Computed values

compound & space group & case & experimental value & method & remark & ionisation energy [eV] \\
\hline
tetragonal strontium calcium telluride (SrCaTe4) & P4/nbm & (100) facet, t_film = 6.8 Å & - & HSE06 & - & 5.77 \\
KLiPdCl6 & P312 & (11-20) surface, 6.3 Å film & - & PBEsol & - & 7.10 \\
monoclinic CsAuClF2 & C2/m & (100) facet, t_film = 9.4 Å & - & r2SCAN & - & 6.05 \\
gamma-CuI & F-43m & (110) surface, 8.4 Å film & CuI (F-43m): ionisation energy = 5.2 eV & BLYP & - & 4.46 \\
sodium thallium bromide (Na2Tl3Br5) & - & slab model of the (100) surface, around 13 Å in thickness, indices relative to the ordered structure's axes, outermost Tl exchanged for Ag & - & HSE12+SOC & - & 7.31 \\
SnPtO4 & I41md & (110) surface, 11.6 Å film & - & LDA & - & 6.92 \\
tetragonal Li2SrGeS4 & I-42m & (100) facet, t_film = 13.0 Å & - & PBEsol & - & 6.41 \\
monoclinic LaTeO4F & C2/m & (010) facet, t_film = 7.6 Å & - & r2SCAN+D3(BJ)-ATM & - & 7.72 \\
pyrite-type SiN2 & - & (001) facet, t_film = 4.4 Å & - & PBEsol & - & 5.72 \\
BaHfP2 & R-3m & (11-20) surface, 3.9 Å film & - & mTASK & - & 3.69 \\
WO2Cl2 & - & S_Cl center in a sheet, 25% S-doped & - & r2SCAN & doubtful & 7.24 \\
orthorhombic GeS2 & Fdd2 & (010) facet, t_film = 20.7 Å & - & optB88-vdW & - & 6.37 \\
half-Heusler NaCdAs & - & (110) facet, t_film = 18.4 Å & - & PBEsol & - & 3.60 \\
trigonal KNaGe2As2 & P3m1 & (11-20) facet, t_film = 5.7 Å & - & PBEsol & - & 3.39 \\
SnGe2SeTe2 & Cm & (010) surface, 8.3 Å film & - & HSE06 & - & 4.72 \\
tetragonal beryllium cadmium selenide (BeCdSe2) & I-42d & (110) facet, t_film = 6.0 Å & - & LDA & - & 6.10 \\
B1 SrS & - & (110) facet, t_film = 4.2 Å & - & MS2 & - & 4.75 \\
rhombohedral InSbGeTe4 & R3m & nanosheet, layer number N = 1 & - & HSE03 & doubtful & 4.94 \\
strontium yttrium gold selenide (SrYAuSe3) & - & slab model of the (010) surface, around 8 Å in thickness, indices relative to the ordered structure's axes, outermost Se exchanged for Te & - & PBEsol & - & 5.18 \\
tetragonal lithium silver molybdenum oxide (LiAgMoO4) & I-4 & (100) facet, t_film = 7.6 Å & - & HSEsol & - & 8.06 \\
monoclinic gadolinium oxide (GdO2) & C2/m & (010) facet, t_film = 5.8 Å & - & PBEsol & - & 3.74 \\
titanium rhodium arsenide (TiRhAs) & - & slab model of the (110) surface, slab thickness of about 8 Å, surface indexed in the ordered cell & - & WC & - & 3.99 \\
LaZrSbO6 & P312 & (11-20) surface, 10.8 Å film & - & HSE12s & - & 8.08 \\
tetragonal thallium zinc fluoride (Tl2ZnF4) & I4/mmm & (100) facet, t_film = 6.2 Å & - & PBEsol & - & 5.97 \\